First-principles data

When an isolated In⁰–Bi⁰ atom pair (lowest electronic state found, relative to the separate atoms) is calculated with scalar-relativistic LDA (remark: not checked against measurements), the interaction energy at a separation of 0.4 Å is 8822.3 eV, the interaction energy at a separation of 0.45 Å is 6190.9 eV, the interaction energy at a separation of 0.5 Å is 4498.8 eV, the interaction energy at a separation of 0.6 Å is 2538.7 eV, the interaction energy at a separation of 0.7 Å is 1475.1 eV and the interaction energy at a separation of 0.8 Å is 887.0 eV.
We ran scalar-relativistic MP2 on an isolated Cu⁰–Sb⁰ atom pair (lowest electronic state found, relative to the separate atoms) (remark: not checked against measurements) and found that its interaction energy at a separation of 1.3 Å is 38.96 eV, its interaction energy at a separation of 1.4 Å is 24.09 eV, its interaction energy at a separation of 1.5 Å is 14.59 eV, its interaction energy at a separation of 1.6 Å is 8.450 eV, its interaction energy at a separation of 1.8 Å is 1.899 eV and its interaction energy at a separation of 2 Å is -0.734 eV.
When an isolated Zn⁰–Hf⁰ atom pair (lowest electronic state found, relative to the separate atoms) is calculated with scalar-relativistic LDA (remark: not checked against measurements), the interaction energy at a separation of 0.35 Å is 7628.1 eV, the interaction energy at a separation of 0.4 Å is 5127.8 eV, the interaction energy at a separation of 0.45 Å is 3574.3 eV, the interaction energy at a separation of 0.5 Å is 2560.6 eV, the interaction energy at a separation of 0.6 Å is 1369.4 eV and the interaction energy at a separation of 0.7 Å is 743.1 eV.
When an isolated P⁰–Sc⁰ atom pair (lowest electronic state found, relative to the separate atoms) is calculated with scalar-relativistic Hartree-Fock (remark: not checked against measurements), the interaction energy at a separation of 0.45 Å is 968.6 eV, the interaction energy at a separation of 0.5 Å is 725.5 eV, the interaction energy at a separation of 0.6 Å is 440.4 eV, the interaction energy at a separation of 0.7 Å is 289.5 eV, the interaction energy at a separation of 0.8 Å is 191.6 eV and the interaction energy at a separation of 0.9 Å is 126.0 eV.
We ran scalar-relativistic ωB97M-V on an isolated pair of neutral Al and Au atoms (lowest electronic state found, relative to the separate atoms) (remark: not checked against measurements) and found that its interaction energy at a separation of 0.25 Å is 9633.5 eV, its interaction energy at a separation of 0.3 Å is 6172.3 eV, its interaction energy at a separation of 0.35 Å is 4157.0 eV, its interaction energy at a separation of 0.4 Å is 2902.0 eV, its interaction energy at a separation of 0.45 Å is 2070.2 eV and its interaction energy at a separation of 0.5 Å is 1501.7 eV.
We ran scalar-relativistic CCSD(T) on an isolated B⁰–Na⁰ atom pair (lowest electronic state found, relative to the separate atoms) (remark: not checked against measurements) and found that its interaction energy at a separation of 0.05 Å is 11364.9 eV, its interaction energy at a separation of 0.07 Å is 7280.5 eV, its interaction energy at a separation of 0.1 Å is 4361.3 eV, its interaction energy at a separation of 0.125 Å is 3069.8 eV, its interaction energy at a separation of 0.15 Å is 2257.2 eV and its interaction energy at a separation of 0.2 Å is 1343.4 eV.
When an isolated pair of neutral Na and Co atoms (lowest electronic state found, relative to the separate atoms) is calculated with scalar-relativistic CCSD(T) (remark: not checked against measurements), the interaction energy at a separation of 0.5 Å is 580.7 eV, the interaction energy at a separation of 0.6 Å is 329.1 eV, the interaction energy at a separation of 0.7 Å is 200.9 eV, the interaction energy at a separation of 0.8 Å is 126.7 eV, the interaction energy at a separation of 0.9 Å is 79.03 eV and the interaction energy at a separation of 1 Å is 48.68 eV.
When an isolated I⁰–W⁰ atom pair (lowest electronic state found, relative to the separate atoms) is calculated with scalar-relativistic PBE0 (remark: not checked against measurements), the interaction energy at a separation of 0.9 Å is 483.9 eV, the interaction energy at a separation of 1 Å is 310.5 eV and the interaction energy at a separation of 1.1 Å is 202.7 eV.
We ran scalar-relativistic CCSD(T) on the Ni–Ni pair (neutral atoms, isolated) (lowest electronic state found, relative to the separate atoms) (remark: not checked against measurements) and found that its interaction energy at a separation of 0.6 Å is 624.6 eV, its interaction energy at a separation of 0.7 Å is 354.1 eV, its interaction energy at a separation of 0.8 Å is 212.6 eV, its interaction energy at a separation of 0.9 Å is 127.2 eV, its interaction energy at a separation of 1 Å is 75.72 eV and its interaction energy at a separation of 1.1 Å is 44.89 eV.
When an isolated Al⁰–Mo⁰ atom pair (lowest electronic state found, relative to the separate atoms) is calculated with scalar-relativistic Hartree-Fock (remark: not checked against measurements), the interaction energy at a separation of 1.8 Å is 5.427 eV, the interaction energy at a separation of 2 Å is 2.599 eV, the interaction energy at a separation of 2.2 Å is 1.122 eV and the interaction energy at a separation of 2.4 Å is 0.384 eV.
When an isolated O⁰–Ca⁰ atom pair (lowest electronic state found, relative to the separate atoms) is calculated with scalar-relativistic CCSD(T) (remark: not checked against measurements), the interaction energy at a separation of 0.9 Å is 41.75 eV, the interaction energy at a separation of 1 Å is 24.14 eV, the interaction energy at a separation of 1.1 Å is 13.91 eV, the interaction energy at a separation of 1.2 Å is 7.485 eV, the interaction energy at a separation of 1.3 Å is 3.138 eV and the interaction energy at a separation of 1.4 Å is 0.149 eV.
When an isolated Cd⁰–Au⁰ atom pair (lowest electronic state found, relative to the separate atoms) is calculated with scalar-relativistic r2SCAN (remark: not checked against measurements), the interaction energy at a separation of 0.9 Å is 484.0 eV, the interaction energy at a separation of 1 Å is 308.3 eV, the interaction energy at a separation of 1.1 Å is 199.7 eV, the interaction energy at a separation of 1.2 Å is 130.4 eV, the interaction energy at a separation of 1.3 Å is 85.65 eV and the interaction energy at a separation of 1.4 Å is 56.10 eV.
When an isolated H⁰–Nb⁰ atom pair (lowest electronic state found, relative to the separate atoms) is calculated with scalar-relativistic ωB97M-V (remark: not checked against measurements), the interaction energy at a separation of 0.6 Å is 63.63 eV, the interaction energy at a separation of 0.7 Å is 37.29 eV, the interaction energy at a separation of 0.8 Å is 22.19 eV, the interaction energy at a separation of 0.9 Å is 13.10 eV, the interaction energy at a separation of 1 Å is 7.376 eV and the interaction energy at a separation of 1.1 Å is 3.644 eV.
We ran scalar-relativistic ωB97M-V on an isolated pair of neutral Mg and K atoms (lowest electronic state found, relative to the separate atoms) (remark: not checked against measurements) and found that its interaction energy at a separation of 0.125 Å is 11416.2 eV, its interaction energy at a separation of 0.15 Å is 8346.1 eV, its interaction energy at a separation of 0.2 Å is 4832.0 eV, its interaction energy at a separation of 0.25 Å is 3035.2 eV, its interaction energy at a separation of 0.3 Å is 2048.2 eV and its interaction energy at a separation of 0.35 Å is 1471.1 eV.
When an isolated Mo⁰–Sb⁰ atom pair (lowest electronic state found, relative to the separate atoms) is calculated with scalar-relativistic Hartree-Fock (remark: not checked against measurements), the interaction energy at a separation of 0.35 Å is 8423.3 eV, the interaction energy at a separation of 0.4 Å is 5782.8 eV, the interaction energy at a separation of 0.45 Å is 4151.1 eV, the interaction energy at a separation of 0.5 Å is 3084.1 eV, the interaction energy at a separation of 0.6 Å is 1781.2 eV and the interaction energy at a separation of 0.7 Å is 1036.0 eV.
When an isolated Sc⁰–Zr⁰ atom pair (lowest electronic state found, relative to the separate atoms) is calculated with scalar-relativistic CCSD(T) (remark: not checked against measurements), the interaction energy at a separation of 0.4 Å is 2795.8 eV, the interaction energy at a separation of 0.45 Å is 1993.2 eV, the interaction energy at a separation of 0.5 Å is 1469.5 eV, the interaction energy at a separation of 0.6 Å is 851.1 eV, the interaction energy at a separation of 0.7 Å is 516.9 eV and the interaction energy at a separation of 0.8 Å is 317.3 eV.